## H-Si(111) surface with each top Si atom singly terminated, etch step (*Si)SiHCl2 + HF(g) + H2O(g) → *SiH + H2O(g) + SiHCl2F(g) (HF breaking the last Si-Si back bond, with H2O as the proton's relay), 1.15 nm² surface cell
transition-state theory on HSE06-D3(BJ)//r2SCAN+rVV10 results
remark: r2SCAN+rVV10 missed its lab check on barriers; a lower path may exist
common logarithm of the rate coefficient in s⁻¹ for crossing the barrier from the adsorbed state at 25 °C: -24.6
common logarithm of the rate coefficient in s⁻¹ for crossing the barrier from the adsorbed state at 250 °C: -9.5
common logarithm of the rate coefficient in s⁻¹ for crossing the barrier from the adsorbed state at 600 °C: -1.6

## (101) surface of α-cristobalite SiO2 with 4.9 Q³ silanols per nm², reaction O-H* + GeCl4 → O-GeCl3* + HCl (first ligand exchange), 1.63 nm² supercell
transition-state theory on r2SCAN+rVV10 results
remark: this method missed its lab check on barriers; a higher saddle may lie on the way
common logarithm of the rate coefficient in s⁻¹ for reaction from the adsorbed state at T = 300 °C: 4.8
common logarithm of the rate coefficient in s⁻¹ for reaction from the adsorbed state at T = 400 °C: 5.8

## rebonded SB-stepped Si(001)-2×1 surface (otherwise bare), reaction H* + H* → H2(g) (recombinative desorption) at the two atoms of the upper terrace's last dimer (Ge-H and Ge-H), 4.73 nm² surface cell
transition-state theory on HSE06-D3(BJ)//r2SCAN+rVV10 results
remark: r2SCAN+rVV10 missed its lab check on barriers; the steps were kept buckled, though a level form with spins is lower in some methods
log10 of k in 1/s for the activated step at a temperature of 400 °C: -0.1
log10 of k in 1/s for the activated step at a temperature of 600 °C: 3.1
log10 of k in 1/s for the activated step at a temperature of 800 °C: 5.2
log10 of k in 1/s for the activated step at a temperature of 1000 °C: 6.6

## otherwise H-passivated 4H-SiC(000-1) surface with bilayer-high steps, reaction F* + H* → HF(g) (recombinative desorption) at an atom of a step's edge and the lower terrace's nearest (Si-F and C-H), 2.62 nm² surface cell
transition-state theory on HSE06-D3(BJ)//r2SCAN+rVV10 with a ωB97M-V cluster correction results
remark: r2SCAN+rVV10 missed its lab check on barriers; a state with two lone dangling bonds may have a lower, spin-polarized form; the products lie above the transition state; the saddle may be that of another motion
log10 of k in 1/s for the activated step at a temperature of 1100 °C: -3.5
log10 of k in 1/s for the activated step at a temperature of 1350 °C: -0.8
log10 of k in 1/s for the activated step at a temperature of 1600 °C: 1.2